At the HSE06 on r2SCAN geometries level, an In atom (with a share of the trapped electrons; neighbours O at 2.13, 2.17 and 2.24 Å; nearest metal Zn at 2.61 Å; 1.51 Å from the defect) at an O vacancy (charge 0; the missing O was bonded to 1 In, 1 Ga and 2 Zn; nearest metals In at 1.5 Å, Zn at 2.2 Å, Zn at 2.3 Å, Ga at 2.7 Å and Zn at 3.5 Å) in amorphous In-Ga-Zn oxide (In:Ga:Zn = 1:1:2) (remark: such values missed their lab check, which had only other elements; a learned potential made the glass) shows a nuclear quadrupole interaction constant C_Q(¹¹⁵In) of -424 MHz and an asymmetry ηQ of the quadrupole coupling tensor of 0.57.

According to LAK on r2SCAN geometries, an In atom (bonded to 5 O; to 4 O without the defect; 2.97 Å from the defect) at an O vacancy (charge +2; the missing O was bonded to 1 In and 1 Ga; nearest metals In at 2.4 Å, Ga at 2.5 Å, In at 3.0 Å, Ga at 3.3 Å and Zn at 3.3 Å) in InGaZnO4 (amorphous, low density, 4.75 g/cm³) (remark: such values missed their lab check, which had only other elements; a learned potential made the glass; includes a lasting rearrangement of the glass) has a nuclear quadrupole interaction constant C_Q(¹¹⁵In) of -257 MHz.

At the r2SCAN with semicore states level, an In atom (bonded to 6 O at 2.10 to 2.47 Å) in In-Zn-O in the amorphous phase (In:Zn at. ratio 1:1) (defect-free, melt-quenched sample 4) (remark: such values missed their lab check, which had only other elements; a learned potential made the glass) shows a nuclear quadrupole interaction constant C_Q(¹¹⁵In) of 192 MHz.

At the HSE06 on r2SCAN geometries level, an In atom (bonded to 6 O at 2.08 to 2.39 Å) in a-In–Ga–Zn–O with cation ratio In:Ga:Zn = 5:1:3 (defect-free, melt-quenched sample 2) (remark: such values missed their lab check, which had only other elements; a learned potential made the glass) shows a nuclear quadrupole interaction constant C_Q(¹¹⁵In) of -108 MHz.

According to r2SCAN, an In atom (bonded to 5 O; 3.32 Å from the defect) at interstitial H (charge +1; as a hydroxyl; nearest metals In at 2.5 Å, In at 2.6 Å, In at 2.9 Å, In at 3.1 Å and In at 3.3 Å) in amorphous In2O3 (remark: such values missed their lab check, which had only other elements; a learned potential made the glass; the structure isn't a minimum in HSE06) has a nuclear quadrupole interaction constant C_Q(¹¹⁵In) of -122 MHz and an asymmetry ηQ of the quadrupole coupling tensor of 0.59.

At the LAK on r2SCAN geometries level, an In atom (bonded to 6 O at 2.14 to 2.28 Å) in a-In–Ga–Zn–O with cation ratio In:Ga:Zn = 4:1:1 (defect-free, melt-quenched sample 4) (remark: such values missed their lab check, which had only other elements; a learned potential made the glass; the sign means little, as η is near 1) shows a nuclear quadrupole interaction constant C_Q(¹¹⁵In) of -156 MHz.

According to r2SCAN, an In atom (bonded to 5 O; 3.60 Å from the defect) at an O vacancy holding two H (charge +2; as one H on metal and a hydroxyl; the missing O was bonded to 1 In and 2 Ga; nearest metals Ga at 1.7 Å, Ga at 2.2 Å, In at 2.4 Å, In at 3.2 Å and Ga at 3.4 Å) in In-Ga-O in the amorphous phase (In:Ga at. ratio 3:1) (remark: such values missed their lab check, which had only other elements; a learned potential made the glass; includes a lasting rearrangement of the glass) has a nuclear quadrupole interaction constant C_Q(¹¹⁵In) of -148 MHz and an asymmetry ηQ of the quadrupole coupling tensor of 0.89.

At the LAK on r2SCAN geometries level, an In atom (neighbours O at 1.97, 2.00, 2.03 and 2.22 Å; nearest metal In at 3.00 Å; 2.42 Å from the defect) at an O vacancy (charge +2; the missing O was bonded to 1 In and 2 Zn; nearest metals In at 2.4 Å, Zn at 2.4 Å, Zn at 2.7 Å, In at 3.6 Å and In at 3.7 Å) in In-Zn-O in the amorphous phase (In:Zn at. ratio 5:1) (remark: such values missed their lab check, which had only other elements; a learned potential made the glass) shows a nuclear quadrupole interaction constant C_Q(¹¹⁵In) of 488 MHz and an asymmetry ηQ of the quadrupole coupling tensor of 0.72.

According to r2SCAN, an In atom (bonded to 6 O; 3.86 Å from the defect) at an O vacancy holding one H (charge +1; as H on metal; the missing O was bonded to 3 In and 1 Ga; nearest metals Ga at 2.0 Å, In at 2.3 Å, In at 2.4 Å, In at 2.5 Å and In at 2.9 Å) in a-In–Ga–Zn–O with cation ratio In:Ga:Zn = 3:1:1 (remark: such values missed their lab check, which had only other elements; a learned potential made the glass) has a nuclear quadrupole interaction constant C_Q(¹¹⁵In) of 230 MHz and an asymmetry ηQ of the quadrupole coupling tensor of 0.88.

According to r2SCAN, an In atom (bonded to 6 O; 3.38 Å from the defect) at interstitial H (charge -1; as a hydroxyl; nearest metals Ga at 2.3 Å, In at 2.4 Å, Zn at 2.7 Å, In at 2.7 Å and Zn at 2.8 Å) in amorphous In-Ga-Zn oxide (In:Ga:Zn = 2:1:2) (remark: such values missed their lab check, which had only other elements; a learned potential made the glass; it may ionize in a larger cell; metals trap two of the electrons, and in HSE06 such forms are almost never as stable as charge +1) has a nuclear quadrupole interaction constant C_Q(¹¹⁵In) of 145 MHz and an asymmetry ηQ of the quadrupole coupling tensor of 0.74.

According to r2SCAN, an In atom (bonded to 5 O; 2.86 Å from the defect) at interstitial H (charge +1; as a hydroxyl; nearest metals Zn at 2.4 Å, In at 2.6 Å, Ga at 2.6 Å, In at 2.7 Å and In at 2.8 Å) in a-In–Ga–Zn–O with cation ratio In:Ga:Zn = 10:1:1 (remark: such values missed their lab check, which had only other elements; a learned potential made the glass) has a nuclear quadrupole interaction constant C_Q(¹¹⁵In) of 239 MHz and an asymmetry ηQ of the quadrupole coupling tensor of 0.70.

At the r2SCAN level, an In atom (bonded to 5 O at 2.06 to 2.20 Å) in a-In–Ga–Zn–O with cation ratio In:Ga:Zn = 4:2:3 (defect-free, melt-quenched sample 1) (remark: such values missed their lab check, which had only other elements; a learned potential made the glass) shows a nuclear quadrupole interaction constant C_Q(¹¹⁵In) of -204 MHz and an asymmetry ηQ of the quadrupole coupling tensor of 0.56.

At the LAK on r2SCAN geometries level, an In atom (bonded to 5 O at 2.04 to 2.32 Å) in amorphous In-Ga-Zn oxide (In:Ga:Zn = 3:1:2) (defect-free, quenched sample 5) (remark: such values missed their lab check, which had only other elements; a learned potential made the glass; the sign means little, as η is near 1) shows a nuclear quadrupole interaction constant C_Q(¹¹⁵In) of -127 MHz.

At the r2SCAN with semicore states level, an In atom (bonded to 6 O at 2.14 to 2.27 Å) in a-In–Ga–Zn–O with cation ratio In:Ga:Zn = 2:1:1 (defect-free, melt-quenched sample 6) (remark: such values missed their lab check, which had only other elements; a learned potential made the glass) shows a nuclear quadrupole interaction constant C_Q(¹¹⁵In) of 121 MHz.

At the r2SCAN level, an In atom (bonded to 6 O; to 5 O without the defect; 3.78 Å from the defect) at an O vacancy holding one H (charge -1; as H on metal; the missing O was bonded to 3 In; nearest metals In at 1.9 Å, In at 2.2 Å, In at 2.4 Å, In at 2.5 Å and Ga at 3.6 Å) in a-In–Ga–Zn–O with cation ratio In:Ga:Zn = 5:1:6 (remark: such values missed their lab check, which had only other elements; a learned potential made the glass; it may ionize in a larger cell; metals trap two of the electrons, and in HSE06 such forms are almost never as stable as charge +1; includes a lasting rearrangement of the glass) shows a nuclear quadrupole interaction constant C_Q(¹¹⁵In) of -125 MHz and an asymmetry ηQ of the quadrupole coupling tensor of 0.86.

At the r2SCAN with semicore states level, an In atom (bonded to 5 O at 2.08 to 2.28 Å) in a-In–Ga–Zn–O with cation ratio In:Ga:Zn = 2:2:1 (defect-free, melt-quenched sample 2) (remark: such values missed their lab check, which had only other elements; a learned potential made the glass) shows a nuclear quadrupole interaction constant C_Q(¹¹⁵In) of -213 MHz.

According to LAK on r2SCAN geometries, an In atom (bonded to 5 O; 2.72 Å from the defect) at an O vacancy (charge +2; the missing O was bonded to 3 In; nearest metals In at 2.3 Å, In at 2.5 Å, In at 2.7 Å, Ga at 3.3 Å and Ga at 3.9 Å) in a-In–Ga–Zn–O with cation ratio In:Ga:Zn = 1:2:1 (remark: such values missed their lab check, which had only other elements; a learned potential made the glass) has a nuclear quadrupole interaction constant C_Q(¹¹⁵In) of -272 MHz.